DFT results

trigonal AlB2P3 (space group P3m1) (at 7.5 GPa) was studied in DFT-PBEsol, where its density of states within about 0.4 eV of the Fermi energy equals 0.164 states/eV per atom.

trigonal Pt4S2Se5Te (space group P3m1) (+1.5% biaxial strain in the (0001) plane, other dimensions held) was studied in sX-LDA, where its density of states within about 0.4 eV of the Fermi energy equals 0.237 states/eV per atom.

tetragonal AlCo2Ni (space group P4/mmm) was studied in DFT-PBEsol, where its density of states within about 0.4 eV of the Fermi energy equals 1.185 states/eV per atom, its near-E_F spin polarization equals -61.09 % and its highest spin moment of any atom equals 1.325 Bohr magnetons.

orthorhombic Ba2Pd2SiGe5 (space group Amm2) was studied in DFT-r2SCAN, where its density of states within about 0.4 eV of the Fermi energy equals 0.342 states/eV per atom, its Hill-averaged shear modulus G_H equals 41.15 GPa, its aggregate Young's modulus Y (VRH) equals 104.8 GPa, its maximum phonon frequency at Γ (simulation cell) equals 269.0 cm^-1, its mixing energy relative to BaPdSi3 and BaPdGe3 in the I4mm structure equals 2.988 meV atom⁻¹ and its ν_VRH equals 0.273.

cubic niobium dioxide (space group Pa-3) was studied in DFT-r2SCAN, where its density of states within about 0.4 eV of the Fermi energy equals 0.800 states/eV per atom.

Zr4V3CrGe4 (space group C2/m) was studied in WC, where its density of states within about 0.4 eV of the Fermi energy equals 0.557 states/eV per atom.

monoclinic Sn4Si3Ge (space group Cm) was studied in DFT-PBEsol, where its density of states within about 0.4 eV of the Fermi energy equals 0.091 states/eV per atom, its Hill-averaged shear modulus G_H equals 35.51 GPa, its aggregate Young's modulus Y (VRH) equals 88.73 GPa, its maximum phonon frequency at Γ (simulation cell) equals 427.3 cm^-1, its mixing energy relative to SnGe and SnSi in the P-6m2 structure equals 2.634 meV atom⁻¹ and its ν_VRH equals 0.249.

Within DFT-HSE06, orthorhombic Mg2NbO3 (space group Immm) (on the lattice of Mg2VO3) is found to have a density of states within about 0.4 eV of the Fermi energy of 0.268 states/eV per atom.

Within vdW-DF-cx, orthorhombic Au2Ni3AgIn2 (space group C222) is found to have a density of states within about 0.4 eV of the Fermi energy of 0.717 states/eV per atom and a mixing energy relative to AuAg2In and AuNi2In in the I-4m2 structure of 54.92 meV atom⁻¹.

Within DFT-r2SCAN, monoclinic Ta4ZrNbC2N4 (space group Cm) is found to have a density of states within about 0.4 eV of the Fermi energy of 0.321 states/eV per atom, a maximum phonon frequency at Γ (simulation cell) of 728.5 cm^-1 and a mixing energy relative to Ta2NbCN2 and Ta2ZrCN2 in the Pm structure of 2.182 meV atom⁻¹.

Within mTASK, monoclinic CaY3Pt4Cd2 (space group C2) is found to have a density of states within about 0.4 eV of the Fermi energy of 0.469 states/eV per atom.

Within DFT-HSE06, BaCaMo4O8 (space group Amm2) (+1.2% uniaxial strain along [001]) is found to have a density of states within about 0.4 eV of the Fermi energy of 0.185 states/eV per atom, an E(ε) − E(0) of 1.474 meV atom⁻¹ and a uniaxial tensile stress (negative in compression) of 3.417 GPa.

Within DFT-r2SCAN, tetragonal PdIr7Si4 (space group I-42m) is found to have a density of states within about 0.4 eV of the Fermi energy of 0.626 states/eV per atom, a Hill-averaged shear modulus G_H of 72.96 GPa, an aggregate Young's modulus Y (VRH) of 200.2 GPa, a C11 of 466.1 GPa, a C12 of 157.7 GPa and a C13 of 157.5 GPa.

Al3GaN2As2 (space group Amm2) was studied in PBEsol+D3(BJ), where its density of states within about 0.4 eV of the Fermi energy equals 0.173 states/eV per atom.

Within r2SCAN+rVV10, trigonal Ba3FeBi2O9 (space group P-3m1) (+6.75% shear strain between [11-20] and [1-100]) is found to have a density of states within about 0.4 eV of the Fermi energy of 0.088 states/eV per atom, a near-E_F spin polarization of -14.76 % and a highest spin moment of any atom of 3.817 Bohr magnetons.

Within r2SCAN+D3(BJ)-ATM, SrCu2Al (space group C2/m) (remark: doubtful: the k-mesh, or the interpolation on it, may be too coarse) is found to have a density of states within about 0.4 eV of the Fermi energy of 0.498 states/eV per atom.